Calculated properties

Formula & Space group & System & Theory & Remark & Result \\
\hline
(11$\bar{2}$0)-oriented rhombohedral K$_{4}$NaCl$_{5}$ surface & R$\bar{3}$m & 4.4 Å slab & PBE & - & theoretical E$_{g}$ 4.53 eV \\
gallium(III) antimonide & - & (110) film, approximately 9 Å thick & PBEsol & - & a-axis length 4.322 Å; b 6.112 Å; mean nearest-neighbour distance 2.639 Å; distance between the outermost atomic planes 7.083 Å \\
(11$\bar{2}$0)-oriented rhombohedral TiNbCN surface & R3m & 4.6 Å slab & PBEsol & - & mean nearest-neighbour distance 2.079 Å; slab thickness between the outermost nuclei 3.166 Å; shortest interatomic contact 2.015 Å \\
Na2CoAlO4 & C2/m & - & PBEsol & - & a-axis length 10.62 Å; b 2.879 Å; c 4.964 Å; calculated density 4.339 g cm⁻³; mean nearest-neighbour distance 2.020 Å; β (conventional cell) 98.81 ° \\
Hf2ZrSe6 & R-3 & sheet, 2 layers & LDA & - & valence band maximum below the vacuum level 5.69 eV \\
monoclinic WMoS$_{2}$Se$_{2}$ & Pm & - & PBE+D3(BJ) & - & atomic volume 18.5 Å³ per atom \\
Heusler VMn$_{2}$Al & Fm$\bar{3}$m & Ga replacing Al (Ga$_\text{Al}$), 25% Ga doping & PBEsol & doubtful & density of states N(E) averaged over approximately E$_{F}$ ± 0.4 eV 0.689 states/eV per atom; total magnetic moment per cell 7.845 μB; largest local magnetic moment (spin contribution) 1.303 μB \\
(1 0 0)-oriented orthorhombic MoSiO$_{4}$ surface & Cmmm & 12.7 Å slab & LDA & - & density of states N(E) averaged over approximately E$_{F}$ ± 0.2 eV 0.183 states/eV per atom \\
CoFe & Cmme & (001) surface, 7.9 Å film & PBEsol & - & WF 4.93 eV \\
hexagonal indium(II) sulfide & P6$_{3}$/mmc & sheet, number of layers: 3 & LDA & - & cleaving energy 0.18 J/m2 \\
Hf3Zr3C2N4 & Pm & - & PET-OMat-S (machine-learned potential) & - & ΔH$_{f}$ -1.57 eV/atom \\
trigonal tungsten hemicarbide & P$\bar{3}$1m & neutral C self-interstitial (C$_\text{i}$), 27-atom simulation cell & r2SCAN & - & largest displacement of a host atom 0.138 Å \\
trigonal WSSe & P3m1 & neutral antisite W on the Se sublattice (W$_\text{Se}$) (site 2 of 4), 36-atom simulation cell & vdW-DF-cx & doubtful: the moment doesn't fit the electron count, so bands are partly filled on this k-mesh & total magnetic moment per cell 0.980 μB; largest local magnetic moment (spin contribution) 0.535 μB \\
trigonal InGa$_{2}$Bi$_{3}$ & P3m1 & - & PBEsol & - & ΔH$_{f}$ 0.06 eV/atom \\
hexagonal HfZr & P$\bar{6}$m2 & - & r2SCAN & - & density of states N(E) averaged over approximately E$_{F}$ ± 0.4 eV 0.869 states/eV per atom \\
orthorhombic SnGeSi$_{2}$O$_{8}$ & Pmmm & - & SevenNet-0 (machine-learned potential) & - & atomic volume 9.6 Å³ per atom \\
(0 0 1)-oriented orthorhombic RuNi$_{2}$Si$_{6}$ surface & Immm & 5.8 Å slab & PBEsol & - & surface energy σ 1.86 J/m2 \\
TiRhCoAl & P4mm & (110) surface, 4.2 Å film & PET-OMAD-S (machine-learned potential) & - & surface energy σ 1.82 J/m2 \\
Li2TaNbO6 & R-3 & Sn substituting for Ta, 1 in 4 & PBE & doubtful & substitutional energy 6.74 eV \\
TiNbO4 & Cmmm & (100) surface, 9.9 Å film & PBE & - & surface energy σ 0.83 J/m2 \\
orthorhombic Ni$_{2}$GeSi & Pmn2$_{1}$ & - & PET-OMat-S (machine-learned potential) & without LO-TO splitting & highest phonon wavenumber at q = 0 (without LO–TO splitting) 384 cm-1 \\
tetragonal trisodium orthovanadate & I$\bar{4}$2m & neutral O vacancy defect (Va$_\text{O}$), (001)-oriented, in-plane biaxial strain of +2.4%, supercell size 32 atoms & PBEsol & - & theoretical max. energy gap near E$_{F}$ 2.248 eV; theoretical E$_{LUMO}$ − E$_{HOMO}$ 1.549 eV \\
monoclinic HfTiIr$_{2}$Si$_{4}$ & Pm & Zn replacing Si (Zn$_\text{Si}$) (site 4 of 4), ε$_{biaxial}$ = +2%, strain plane (001) in the ordered-cell basis, Zn doping level 6.25% & r2SCAN & - & density of states N(E) averaged over approximately E$_{F}$ ± 0.4 eV 0.448 states/eV per atom \\
hexagonal Pd$_{6}$Si$_{2}$Ge & P$\bar{6}$ & - & PBEsol & - & ΔH$_{f}$ -0.70 eV/atom \\
cubic ThNi$_{2}$ & Fd$\bar{3}$m & Pt replacing Ni (Pt$_\text{Ni}$), substitution level 1/16 & vdW-DF-cx & - & density of states N(E) averaged over approximately E$_{F}$ ± 0.4 eV 1.018 states/eV per atom \\
(1 0 0)-oriented Fe$_{2}$AlB$_{2}$ MAB phase surface & - & 7.2 Å slab & PBEsol & - & net magnetization 0.39 Bohr magnetons per atom \\
tetragonal Ga$_{8}$P$_{5}$N$_{3}$ & I4/mmm & - & PBE & - & calculated density 5.362 g cm⁻³; mean nearest-neighbour distance 2.373 Å; a-axis length 6.922 Å; c 9.755 Å; avg. distance from N to its 6 NNs 2.394 Å; avg. distance from P to its 6 NNs 2.480 Å \\
Ti3AlN & Pm-3m & - & MACE-MPA-0 (machine-learned potential) & - & atomic volume 14.1 Å³ per atom \\
(0 1 0)-oriented monoclinic Sc$_{2}$Sb$_{2}$SeTe$_{5}$ surface & Cm & 8.0 Å slab & HSE06 & doubtful: the step to a band edge, which was taken from another method's bands, may not hold here & valence band maximum below the vacuum level 5.14 eV \\
HfZrN2 & P4/mmm & - & LDA & doubtful: it includes the strain energy of another functional's geometry & formation energy referenced to the Fm$\bar{3}$m phases of ZrN and HfN 3.121 meV per atom \\
trigonal Hf$_{2}$ZrC$_{3}$ & P$\bar{3}$m1 & neutral Zr vacancy defect (v$_\text{Zr}$), 24-atom simulation cell & r2SCAN+SOC & - & density of states N(E) averaged over approximately E$_{F}$ ± 0.4 eV 0.281 states/eV per atom \\
orthorhombic Mo$_{3}$VS$_{2}$Te$_{6}$ & Pmm2 & - & rev-vdW-DF2 & doubtful: the average over energy may be far from the value at the Fermi level itself, and can even change the other way & density of states N(E) averaged over approximately E$_{F}$ ± 0.4 eV 0.337 states/eV per atom \\